Simulation summary

1. ordered Mg0.25Zn0.75Se in P-43m, Ni interstitial, ordered phase of the alloy: HSE06 hybrid DFT (remark: a lower state may be missing; this method missed its lab check on levels) emission width at 300 K (hole capture at charge 0) 0.38 eV
2. GaAl3P4 in P-43m, Fe on Ga's site, an ordered alloy: DD-RSH-CAM (remark: this method missed its lab check on levels) emission width at 300 K (electron capture at charge 0) 0.24 eV
3. Ga3AlP4 in P-43m, Mn on Ga's site, an ordered alloy: HSE06 hybrid DFT (remark: this method missed its lab check on levels) emission width at 300 K (electron capture at charge 0) 0.27 eV
4. ordered Mg0.125Zn0.875Se in F-43m, Pd incorporated on the Mg sublattice, ordered phase of the alloy: HSE06 hybrid DFT emission width at 300 K (hole capture at charge -1) 0.27 eV
5. Al7BN8 in Cm, Pt incorporated on the B sublattice, ordered phase of the alloy: DD-RSH-CAM emission width at 300 K (electron capture at charge 0) 0.59 eV